Calculated properties

Compound, Space group, Case, Functional, Result
hafnium tantalum carbide (Hf5TaC6), C2/m, (131) facet, DFT (r2SCAN), specific surface energy 1.79 J/m²
Co4ZnGa11 intermetallic, P2/m, -, r2SCAN+rVV10, total magnetic moment per atom 0.00 μB/atom
indium aluminum phosphide (InAl2P3), Cc, iron in an interstitial position (Fe(i)), the study of a defect in HSE06 (with r2SCAN's lattice and size correction), HSE06 donor ionization energy 0.30 eV; ionisation energy of the defect's deepest level with respect to the nearer band edge (HSE06) 0.69 eV
Bi2SiO5, Cmc21, -, r2SCAN+rVV10, E_f -2.05 eV atom⁻¹
gallium bismuth antimonide (Ga2BiSb), I-42d, -, DFT (r2SCAN), cell volume per atom 30.4 Å^3/atom
WAl15Sb12As4, R3m, -, r2SCAN+rVV10, total magnetic moment per atom 0.00 μB/atom
DyCr6Ge6, Amm2, -, "a learned potential, on slabs that it relaxed and DFT didn't", "area-weighted surface energy of the Wulff shape (MLIP-relaxed slabs, no DFT relaxation) 1.87 J/m²; fractional contribution of the dominant facet family to the Wulff surface area, using MLFF-relaxed rather than DFT-relaxed slabs 28 %; equilibrium morphology flatness from MLFF-optimised slabs without DFT re-optimisation 1.026; elongation of the Wulff construction from slabs optimized with a machine learning interatomic potential but not with DFT 1.03; sphericity of the equilibrium crystal shape from slabs relaxed with a machine-learning potential rather than DFT 0.96"
Hf2SnC MAX phase, P63/mmc, (10-12) surface, DFT (r2SCAN), WF 3.67 eV
Ge4Se6Si, Cc, -, r2SCAN+rVV10, cell volume per atom 27.4 Å^3/atom
cadmium beryllium selenide (CdBeSe2), Pna21, -, r2SCAN+rVV10, "α_V/3 at 300 K (r2SCAN, full QHA) 7.8 10⁻⁶/K; r²SCAN fraction of the positive part of CTE(300 K) compensated by modes with γ_i < 0 7 %"
ordered Mg0.8Zn0.2O, I4/m, -, hybrid DFT (HSE06), computed min. direct gap 5.76 eV
chalcopyrite BeP2Si(110) slab, -, -, r2SCAN+rVV10, semilocal ionization energy 5.77 eV; electron affinity (semilocal DFT) 4.36 eV
2H delafossite AgCoO2, -, -, r2SCAN+rVV10, total magnetic moment per atom 0.00 μB/atom
calcium zirconium oxide (CaZr3O), Cmcm, -, DFT (r2SCAN), computed energy gap 0.00 eV
Pb4SnTeS4, R3m, -, "the study of doping limits (r2SCAN+rVV10, against HSE06's band edges)", n-type pinning energy below the CBM 0.09 eV; VBM-referenced Fermi energy at the hole-doping limit -0.11 eV
magnesium hafnium oxide (Mg2HfO4), P4122, -, hybrid DFT (HSE06), computed min. direct gap 6.52 eV; calculated density 5.90 g/cm³; formation energy ΔE_cp relative to the most competing phases 37 meV/atom
barium germanide (Ba2Ge), Pnma, -, r2SCAN+rVV10, calculated density 5.05 g/cm³; formation energy ΔE_cp relative to the most competing phases -68 meV/atom; cohesive energy 3.50 eV atom⁻¹
A15 IrNb3, -, -, DFT (r2SCAN), E_f -0.49 eV atom⁻¹
TiRu4Al3 intermetallic, I4/mmm, (112) facet, RPBE, specific surface energy 2.32 J/m²
BMoNdO6, P21/c, -, "the study of doping limits (r2SCAN, against HSE06's band edges)", n-type pinning energy below the CBM 0.72 eV
fluorite-type PtSn2(331) slab, -, -, DFT (LDA), specific surface energy 0.81 J/m²
Ho2Ti2O7, Fd-3m, -, "PBE0, of the electrons alone, at long wavelengths", refractive index (RI) 2.207; birefringence 0.000
rhombohedral P, -, -, vdW-DF3-opt2, elongation of the equilibrium crystal shape 1; Wulff shape flatness 2.12; fractional area of the dominant set of symmetry-equivalent faces on the Wulff polyhedron 38 %; Wulff-shape surface energy Σγ_hkl A_hkl/ΣA_hkl 0.48 J/m²; formation energy ΔE_f for a 5 nm crystallite 0.080 eV atom⁻¹; equilibrium morphology sphericity 0.83
Ge3Mg2O8, R-3m, -, hybrid DFT (HSE06), "minimum direct CB1–CB2 splitting near the CBM (HSE06, up to 5 eV) 2.03 eV"